Simulation summary

[r2SCAN+rVV10] acetylacetone (enol) adsorbed on bare β-Mo2N(001), 0.69 intact molecules per nm² (remark: the surface is metastable, as it has a lower form): deformation energy of the surface = 0.73 eV, deformation energy of the adsorbate = 2.83 eV, interaction energy of the deformed adsorbate and surface = -6.56 eV, nonlocal dispersion term of the adsorption energy = -0.71 eV
[r2SCAN molecular dynamics] pristine monoclinic HfO₂(1̄11), one impact of a neutral 25 eV H atom, incidence along the surface normal, impact parameter 0.80 Å with respect to O at 1.2 Å depth and 1.59 Å with respect to Hf at 1.2 Å depth, surface temperature 0 K, depth counted downward from the top host atom (remark: one trajectory, not a mean): kinetic energy of the projectile (at 5.7 fs) = 22.50 eV, kinetic energy of the projectile (at 6.7 fs) = 23.97 eV, kinetic energy of the projectile (at 13.3 fs) = 23.59 eV, kinetic energy of the projectile (at 16 fs) = 15.75 eV, kinetic energy of the projectile (at 19.3 fs) = 23.07 eV, kinetic energy of the projectile (at 25 fs) = 21.81 eV
[optB88-vdW//r2SCAN+rVV10] β-Si₃N₄(0001) with surface group densities of 6.0 nm⁻² (OH) and 6.0 nm⁻² (NH), methoxo(methyl)bis(methylcyclopentadienyl)hafnium adsorbed, lateral cell area: 1.50 nm² (remark: not checked against measurements; the slab has a lower form): molecular adsorption energy (negative if bound) = -1.27 eV
[HSE06 on r2SCAN geometries] amorphous indium gallium zinc oxide with an atomic ratio of In:Ga:Zn = 5:1:6, O atom (bonded to 3 In and 1 Zn; 2.68 Å from the defect) at an O vacancy holding two H (charge +2; as one H on metal and a hydroxyl; the missing O was bonded to 1 In and 3 Zn; nearest metals Zn at 1.8 Å, In at 2.0 Å, Zn at 2.4 Å, Zn at 2.4 Å and In at 3.6 Å) (remark: such values missed their lab check; a learned potential made the glass; includes a lasting rearrangement of the glass): quadrupole coupling C_Q of ¹⁷O = -1.71 MHz
[PBEsol ΔSCF on r2SCAN+rVV10 geometries] bare Ru(0001), C atom (in C4H4S; bonded to H and C, and to 3 Ru of the surface) of reacted thiophene (rearranged), coverage 0.99 per nm² (remark: not checked against measurements; other products may be lower): core-level C 1s binding-energy shift (relative to C bonded to H, C and S in gaseous thiophene, after adding the adsorbate-free surface's work function) = -1.31 eV
[HSE06 (relaxed in HSE06)] F_O defect in amorphous InGaZnO₄, oxygen site, nearest neighbors in the defect-free cell: Ga 1.89 Å, Zn 2.07 Å, In 2.13 Å, Zn 2.15 Å (remark: a learned potential made the glass; not checked against measurements; one site in one model; includes a lasting rearrangement of the glass): transition level below conduction band (+1/-1) = -0.56 eV
[PBEsol on HSE06 geometries] amorphous SiO₂ with an amorphous Al₂O₃ overlayer, interstitial H (charge -1; 0.3 Å into the amorphous SiO2 from the interface; nearest its centre are H at 0.0 Å, Al at 1.6 Å and Al at 2.0 Å) in a stack (remark: atoms' shifts narrowly missed their lab check; one small model of the interface; includes a wider rearrangement of the stack; atoms move off their sites): initial-state Al 2p binding-energy shift caused by the defect (one atom 3.5 Å from the defect's centre) = -0.26 eV, initial-state O 1s binding-energy shift caused by the defect (one atom 3.5 Å from the defect's centre) = -0.45 eV, initial-state Si 2p binding-energy shift caused by the defect (one atom 3.5 Å from the defect's centre) = -0.58 eV, initial-state O 1s binding-energy shift caused by the defect (one atom 3.7 Å from the defect's centre) = -0.81 eV
[r2SCAN+rVV10] a-SiCN:H (39 at.% H, Si₃₆N₂₂C₂₈H₅₄), reaction Si-N + HF → Si-F + H-N of one molecule with one Si-N bond, at one 1.77 Å bond picked as typical, with the attacked Si bonded to 1 N and 3 C, and the leaving N to 3 Si at angles of 113° and 119° to the bond, at the transition state (remark: the glass is a bond-switching model; the highest of 2 saddles): Bader charge of the attacked Si = 2.81 e, Bader charge of the leaving N = -2.12 e, Bader charge of the molecule's F = -0.83 e, Bader charge of the transferred H = 0.55 e
[r²SCAN] amorphous indium gallium zinc oxide with an atomic ratio of In:Ga:Zn = 2:1:3, O atom (bonded to 1 In and 3 Zn; 3.98 Å from the defect) at interstitial H (charge -1; as H on metal; nearest metals Zn at 1.7 Å, In at 2.0 Å, Zn at 3.0 Å, In at 3.0 Å and Zn at 3.5 Å) (remark: not checked against measurements; a learned potential made the glass; usually not the lowest form at this charge; without the cell's charged background, about 0.2 eV higher per unit of positive charge; with the core hole its sign may differ): initial-state O 1s binding-energy shift (relative to its element's mean in the defect-free film) = 0.22 eV, initial-state O 1s binding-energy shift (relative to the same atom without the defect) = -0.07 eV
[PBE0-D3(BJ)//ωB97X-D3(BJ)] gaseous S2, name: disulfur (remark: the singlet is spin-contaminated, so the true gap is probably about twice this): electronic energy of the singlet relative to the triplet = 0.23 eV
[ωB97M-V/C-PCM//B3LYP-D4] aq. reaction producing GeH(OH)(GeH₃)₂ + SiH₄ from H₂O + GeH(GeH₃)₂(SiH₃), undissociated species, c = 1 mol/L, pure H2O as implicit solvent only (remark: checked against only a few measurements): Gibbs energy of reaction at 25 °C = 2.3 kJ/mol
[RPBE//rev-vdW-DF2] formation of cyclo[C(CCH)CHCHCHCH]* and H* from cyclo[C(CCH₂)CHCHCHCH]* on the IrAl(110) facet with Al/Ir termination: activation barrier from the adsorbed reactant = 0.79 eV, energy of the transition state relative to the gas-phase reactant = -0.50 eV